* α-cristobalite SiO2(101) with 4.9 single silanols per nm², band of the Si-O stretch of OH bonded to Si (the lower in wavenumber of 2 such; one mode per cell) at the reacting site before the step O-Hf(C5H5)(NMe2)2* → O-HfH(C5H5)(NMe2)* + MeN=CH2 (earlier: HfCp(NMe2)3 binds at O-H and loses NMe2 as HNMe2), 1.6 nm² cell: r2SCAN+rVV10 (remark: not checked against measurements) infrared band strength per cell for out-of-plane polarisation 29 km/mol
* H–Si(100)(2×1) with one Si–H bond per dimer atom, band of the C-C stretch of CH3 bonded to C (mixed with the rock of CH3 bonded to C; the 3rd highest in wavenumber of 3 such; 4 modes per cell) at the reacting site after the step Si-H* + Hf(NEt2)4 → Si-Hf(NEt2)3* + HNEt2, 1.2 nm² supercell: DFT (PBEsol) (remark: not checked against measurements; the product may have lower forms) infrared band strength per cell for out-of-plane polarisation 1.3 km/mol